DFT results

When Gd substituting for Hf paired with an O vacancy at the 180° domain wall on (010) in polar orthorhombic (Pca2₁) Hf₀.₅Zr₀.₅O₂ (tetragonal distortion pattern retained, polar layers in registry, alternating cation planes along [001], q = +1, defect pair at fractional coordinates (0, 0, 0) and (0.25, -0.25, 0.25) of the nonpolar parent, 3-coordinate O site, 53 Å² of wall per pair, wall migration without oxygen leaving its cation tetrahedron) is calculated with HSE06 on r2SCAN+rVV10 geometries (remark: not checked against measurements), the clean-wall barrier for an equal wall area is 0.145 eV.
We ran r2SCAN on r2SCAN+rVV10 geometries on F-for-O substitution at the (100) 180° domain wall of tetragonal PbTiO₃ (a, b lattice-matched to SrTiO₃, defect charge +1 e, position (0, 0.5, 0.5) in fractions of the non-polar parent unit cell, 1 defect/65 Å² of domain wall, wall constrained to stay flat while moving) (remark: not checked against measurements) and found that its clean-wall barrier for an equal wall area is 0.331 eV.